Task: estimate the r2SCAN+rVV10 result for CsTlZn₂Cl₆ in C2/c, No. 15.
Answer: main component V_zz of the EFG tensor at Cs 4.28 ×10²¹ V/m², EFG asymmetry (Cs) 0.37, absolute value of eQV_zz/h at the cesium nucleus 0.355 MHz, highest NQR transition frequency for Cs 0.075 MHz, main component V_zz of the EFG tensor at Tl 6.58 ×10²¹ V/m² and EFG asymmetry (Tl) 0.43

Q: What does r2SCAN+rVV10 give for LiSrTeI in R3̄m, No. 166?
A: The main component V_zz of the EFG tensor at Li is 0.00 ×10²¹ V/m², the main component V_zz of the EFG tensor at Sr is 0.091 ×10²¹ V/m², the EFG asymmetry (Sr) is 0.00, the absolute value of eQV_zz/h at the strontium nucleus is 0.671 MHz, the highest NQR transition frequency for Sr is 0.112 MHz and the main component V_zz of the EFG tensor at Te is -0.69 ×10²¹ V/m².